First-principles data

Q: What does B2GP-PLYP-D3(BJ)//ωB97X-D3(BJ) give for the gas-phase ion-pair formation e⁻ + BH(iPr)2 → B(iPr)2⁺ + H⁻ + e⁻ (remark: not checked against measurements)?
A: The thermochemical threshold energy at 0 K is 9.49 eV.

Q: What does r2SCAN give for tetragonal (P42/nmc) ZrO2 with Y on 9.38% of the cation sites and V on 9.38% of the cation sites (stress-free, one quasi-random Zr26Y3V3O64 cell) (remark: the same calculation in r2SCAN+rVV10 missed its lab check; the polar phase is strongly distorted)?
A: The energy relative to the polar Pca21 phase is -39.9 meV per formula unit.

Q: What does rev-vdW-DF2 give for the reaction Ru(C6H6)(chd)* → Ru(C6H6)* + chd* on Ru(10-15) precovered with 1.2 chd per nm² (1.69 nm² cell, chd: 1,3-cyclohexadiene) (remark: DFT didn't follow the whole path)?
A: The Ru-C distance in the transition state (breaking bond) is 2.18 Å, the magnitude of the transition state's imaginary frequency (rigid slab) is 235 cm-1, the net Bader charge on the adsorbate in the transition state is -0.48 e and the zero-point correction to the forward barrier is -0.01 eV.

Q: What does DD-r2SCAN give for a substitutional iridium impurity at the indium site (Ir_{In}) in bixbyite In2O3 (at the In site with 6 O neighbors (average distance 2.18 Å), spin moment 2 μB in the +2 charge state and 1 μB in the +1 charge state) (remark: the host also self-traps holes; such values missed their lab check)?
A: The emission width at 0 K (hole capture at charge +1) is 0.41 eV.

Task: estimate the rev-vdW-DF2 result for the elementary step cyclo[CH2CH2CHCHCHCHCHCH]* → cyclo[CH2CHCHCHCHCHCHCH]* + H* on η2-phase CuAl(001) with mixed Al/Cu termination (lattice setting b < c < a).
Answer: C-H distance in the transition state (breaking bond) 1.76 Å, magnitude of the transition state's imaginary frequency (rigid slab) 762 cm-1, net Bader charge on the adsorbate in the transition state -1.77 e and zero-point correction to the forward barrier -0.22 eV

Task: estimate the HSE06 result for an O vacancy with added F near the interface of orthorhombic Hf0.5Zr0.5O2(100) on amorphous SiO2 (distance from interface 1 into the amorphous SiO2: 1.9 Å) (remark: one site in one model; not checked against measurements).
Answer: binding energy (positive if bound) relative to a free F atom (charge +1 before and after) 6.30 eV, binding energy (positive if bound) relative to a free F atom (charge 0 before and after) 2.92 eV, binding energy (positive if bound) relative to a free F atom (Fermi level at mid-gap of orthorhombic Hf0.5Zr0.5O2) 4.66 eV and binding energy (positive if bound) relative to a free F atom (Fermi level at the CBM of orthorhombic Hf0.5Zr0.5O2) 6.34 eV

Task: estimate the HSE06 (partly with r2SCAN force constants) + T-matrix and Boltzmann transport result for nickel at an interstitial site (Ni_{i}) in beta-Ga2O3 (orientation-averaged, defect charge +2, spin moment 2 μ_B, concentration 1·10²⁰ cm⁻³, neglecting scattering by free electrons and holes) (remark: the same calculation in r2SCAN missed its lab check on dopants that give free carriers; the defect's scattering is probably a little low; leaves out scattering by the defect's spin or reorientation).
Answer: lattice thermal conductivity at 300 K (with only the defect's force-constant change, as if it had no mass) 12.5 W/(m K)

Task: estimate the r2SCAN+rVV10//rev-vdW-DF2 result for the reaction Si3H8* → SiH3SiH2* + SiH3* on Si-terminated IrSi(011) (axes b < a < c) precovered with 7.6 Si per nm² (lateral cell area: 1.57 nm²) (remark: the same calculation in rev-vdW-DF2 missed its lab check on clean surfaces' barriers).
Answer: activation barrier from the adsorbed reactant 0.66 eV, reverse activation barrier from the separately adsorbed products 2.06 eV and energy of the transition state relative to the gas-phase reactant 0.06 eV

Q: What does transition-state theory on HSE06-D3(BJ)//r2SCAN+rVV10 with a ωB97M-V cluster correction give for the etch step (*Ge)2(*GeH)Ge(SH) + HF(g) + HF(g) → (*Ge)2GeF(SH) + *GeH2 + HF(g) (HF breaking the Ge-Ge dimer bond, with a second HF as the proton's relay) on Ge(100)-(2×1):H,SH in which every dimer carries one SH and one H and every SH sits on the same side of the row (initial-state site: d(Ge–S) = 2.26 Å, d(Ge–Ge) = 2.45, 2.46, 2.50 Å, cell area 1.28 nm²) (remark: r2SCAN+rVV10 missed its lab check on barriers; the relay never takes the proton)?
A: The log10 of the rate constant of crossing the barrier in s⁻¹ (from the adsorbed state, 25 °C) is -15.5, the log10 of the rate constant of crossing the barrier in s⁻¹ (from the adsorbed state, 250 °C) is -3.1 and the log10 of the rate constant of crossing the barrier in s⁻¹ (from the adsorbed state, 600 °C) is 3.5.

Task: estimate the HSE06 (partly with r2SCAN force constants) + T-matrix and Boltzmann transport result for Ga on Zn's site in zinc-blende ZnSe (space group F-43m) (charge +1, no free-carrier scattering, 1e20 defects/cm³) (remark: the same calculation in r2SCAN missed its lab check on dopants that give free carriers; the defect's scattering is probably a little low).
Answer: mean phonon-defect scattering rate from the force-constant change alone (0.5 THz) 0.0073 ns⁻¹, mean phonon-defect scattering rate from the force-constant change alone (1 THz) 0.12 ns⁻¹, mean phonon-defect scattering rate from the force-constant change alone (1.5 THz) 1.3 ns⁻¹, mean phonon-defect scattering rate from the force-constant change alone (2 THz) 14 ns⁻¹ and mean phonon-defect scattering rate from the force-constant change alone (3 THz) 29 ns⁻¹

Task: estimate the PBEsol ΔSCF on r2SCAN+rVV10 geometries result for an O atom (bonded to C and Al, and to Si of the surface) of intact adsorbed AlMe2(OiPr) on α-cristobalite SiO2(101) with 4.9 F per nm² (coverage 0.61 per nm²) (remark: not checked against measurements).
Answer: core-level O 1s binding-energy shift (relative to O bonded to C and Al in gaseous AlMe2(OiPr)) 2.64 eV

Task: estimate the LAK on r2SCAN geometries result for AlSb (F-43m) at 6.25% Zn occupancy of the Al site (1.1×10²¹ Zn atoms per cm³) (periodically arranged neutral impurities, cell dimensions from r2SCAN+rVV10 for the undoped crystal, no spin-orbit interaction) (remark: not checked against measurements).
Answer: Fermi level below the valence band edge 0.262 eV and Fermi level below the conduction band edge 1.846 eV

Q: What does r2SCAN on HSE06 geometries give for a defect pair of a substitutional beryllium impurity at the silicon site and a substitutional scandium impurity at the silicon site (Be_{Si}–Sc_{Si}) in 4H-SiC (4H polytype, charge -2, spin 1/2, on the hexagonal site of Si and the quasi-cubic site of Si, about Cs symmetry, nucleus: Si with 4 C at 1.83 to 1.90 Å, 1.83 Å from the atom with the most spin, mean of 2 alike)?
A: The net spin on the atom (in its Voronoi cell) is 0.002 electrons.

Q: What does PBEsol give for the band of the Si-N stretch of NH2 bonded to Si (mixed with the rock of NH2 bonded to Si; one mode per cell) at the reacting site after the step N-MoCl4* + NH3 → N-MoCl3(NH2)* + HCl (earlier: MoCl5 binds at N-H and loses Cl as HCl; one surface proton had also moved) on (0001)-oriented β-Si3N4 with 6.0 NH2 and 6.0 NH surface species per nm² (A_cell = 1.5 nm²) (remark: such values missed their lab check in r2SCAN+rVV10; the product may have lower forms)?
A: The harmonic wavenumber is 886 cm-1.

Q: What does PBE0-D3(BJ)//ωB97X-D3(BJ) give for the bimolecular gas-phase exchange WH3F3 + AlH3 → WH4F2 + AlH2F (remark: not checked against measurements)?
A: The reaction enthalpy at 298 K is -68.4 kJ/mol.

Q: What does ωB97X-D3(BJ) give for the Hf(CH3O)(OH)3···H2O precursor complex on the gas-phase protolysis pathway to Hf(OH)4 + CH3OH (in the singlet electronic state)?
A: The Hf-O distance (bond that the reaction breaks) is 1.98 Å, the Hf-O Mayer bond order (bond that the reaction breaks) is 0.90, the H-O distance (bond that the reaction breaks) is 0.97 Å, the H-O Mayer bond order (bond that the reaction breaks) is 0.95, the Hf-O distance (bond that the reaction forms) is 2.41 Å and the Hf-O Mayer bond order (bond that the reaction forms) is 0.31.